| crystal | symmetry | theory | remark | result |
|---|---|---|---|---|
| PdSb2O6 | P-31m | r²SCAN | - | net magnetization 0.00 μ_B/atom |
| Mn3Pd4Ge | No. 139 | r2SCAN+SOC | - | magnetocrystalline anisotropy constant -0.65 MJ/m³; E_MAE -0.16 meV per magnetic atom; spin magnetization μ₀M 0.45 T |
| Y3Pd5 | No. 189 | r²SCAN | - | interband part of Im ε(ω) at a photon energy of 0.5 eV 79; interband part of Im ε(ω) at a photon energy of 0.75 eV 39; interband part of Im ε(ω) at a photon energy of 1 eV 35; interband part of Im ε(ω) at a photon energy of 1.25 eV 20; interband part of Im ε(ω) at a photon energy of 1.5 eV 17; interband part of Im ε(ω) at a photon energy of 2 eV 16 |
| MnPd9Bi2 | P4/mmm | r²SCAN | - | DOS at the Fermi level 0.23 per eV per atom |
| Zn4MnTe5 | No. 8 | r2SCAN+rVV10 | - | zz component of the Mn electric-field-gradient tensor in its principal axis system -0.70 ×10²¹ V/m²; EFG asymmetry (Mn) 0.08; Mn NQCC (absolute value) 5.57 MHz; highest ν_NQR(Mn) 1.67 MHz |
| LiUBr5 | No. 15 | HSE06 | - | highest U on-site moment magnitude within atom-centered spheres 1.94 μB |
| HfZr2RhAu2Al3 | No. 38 | r²SCAN | metallic, and in good metals electrons carry most of the heat | ratio of bulk to shear moduli (K/G) 2.10; v_l 5.09 km/s; transverse elastic wave velocity v_t 2.75 km/s; mean sound speed 3.07 km/s; Debye temperature 349 K; lower limit of lattice thermal conductivity 0.86 W/m·K |
| CaMg8Ni4 | No. 139 | r²SCAN | - | interband part of Im ε(ω) at a photon energy of 3 eV 8.4; interband part of Im ε(ω) at a photon energy of 5 eV 3.5 |
| YbHg2 | P6/mmm | r²SCAN | - | luminous transmittance of a 10 nm thick film 30 %; energy width ΔE of the hyperbolic window 0.14 eV; average interband ε₂ between 800 and 2500 nm 49 |
| SrY2MnN4 | No. 63 | r²SCAN | - | yttrium 4d occupation number per atom 1.5; yttrium 4d band centre (filled states only, Fermi level at zero) -3.18 eV; manganese 3d occupation number per atom 5.1; manganese 3d band centre (filled states only, Fermi level at zero) -4.06 eV; nitrogen 2p occupation number per atom 4.2; nitrogen 2p band centre (filled states only, Fermi level at zero) -3.41 eV |
| Li2YAcTe4 | No. 10 | r2SCAN+rVV10 | - | energy spacing of the two uppermost valence bands 0.11 eV |
| CaLaAuSn | No. 216 | r²SCAN | - | average atomic basin volume of calcium from Bader analysis 14.8 Å^3; average atomic basin volume of lanthanum from Bader analysis 23.9 Å^3; average atomic basin volume of gold from Bader analysis 33.7 Å^3; average atomic basin volume of tin from Bader analysis 38.9 Å^3 |
| SrPd9Ge2 | I41/amd | r²SCAN | - | palladium 4d occupation number per atom 9.4; palladium 4d band centre (filled states only, Fermi level at zero) -2.74 eV; germanium 4s occupation number per atom 1.4; germanium 4s band centre (filled states only, Fermi level at zero) -9.24 eV; germanium 4p occupation number per atom 2.6; germanium 4p band centre (filled states only, Fermi level at zero) -4.40 eV |
| InCrAsO6 | No. 102 | r2SCAN+U | - | incompressibility 220 GPa |
| rhodium silicide (RhSi) | No. 14 | r²SCAN | - | DOS at the Fermi level 0.074 per eV per atom |
| Rb2CdCr2O8·2H2O | No. 2 | r²SCAN | - | n-type DOS effective mass 4.7 mₑ; N_C (300 K) 2.6e+20 per cm³; splitting between the lowest and second-lowest conduction bands 0.05 eV; effective hole mass 5.7 mₑ; DOS effective mass m*_DOS (holes) 4.5 mₑ; N_V (300 K) 2.4e+20 per cm³ |
| La5In4Sn | P4/mmm | r²SCAN | elastically unstable | ρ 6.82 g cm⁻³ |
| Rb2ThI4Br2 | No. 12 | r2SCAN+rVV10 | - | rubidium 4p occupation number per atom 6.0; occupied Rb 4p band centre relative to the VBM -10.03 eV; thorium 6d occupation number per atom 2.3; thorium 5f occupation number per atom 0.7; occupied Th 5f band centre relative to the VBM -0.92 eV; iodine 5p occupation number per atom 5.4 |
| Bi2O2(TeO3) | Aem2 | r2SCAN+rVV10 | - | conduction-band effective mass along c 0.53 mₑ; electron effective mass along b 0.75 mₑ; effective electron mass in the a direction 2.6 mₑ |
| Ca3LaSi8 | No. 115 | r²SCAN | metallic, and in good metals electrons carry most of the heat | ratio of bulk to shear moduli (K/G) 1.55; v_l 6.39 km/s; transverse elastic wave velocity v_t 3.76 km/s; mean sound speed 4.17 km/s; Debye temperature 450 K; lower limit of lattice thermal conductivity 1.0 W/m·K |
| BiZnO3 | R3 | r²SCAN | - | average atomic basin volume of bismuth from Bader analysis 15.2 Å^3; average atomic basin volume of zinc from Bader analysis 9.6 Å^3; average atomic basin volume of oxygen from Bader analysis 12.9 Å^3 |
| Ba2AuBi3 | Pmm2 | r2SCAN+rVV10 | - | elastic stiffness constant C11 42.8 GPa; elastic stiffness constant C12 21.5 GPa; elastic stiffness constant C13 16.1 GPa; elastic stiffness constant C22 72.0 GPa; elastic stiffness constant C23 52.5 GPa; elastic stiffness constant C33 72.2 GPa |
| Hf4Fe7Ge6 | No. 229 | r²SCAN | - | shortest Fe–Ge bond length 2.48 angstrom; shortest Hf–Fe bond length 2.80 angstrom |
| In3Sb2 | P-3m1 | r2SCAN+rVV10 | - | indium 5s occupation number per atom 1.4; indium 5s band centre (filled states only, Fermi level at zero) -4.66 eV; indium 5p occupation number per atom 1.5; antimony 5s occupation number per atom 1.6; antimony 5s band centre (filled states only, Fermi level at zero) -9.35 eV; antimony 5p occupation number per atom 3.4 |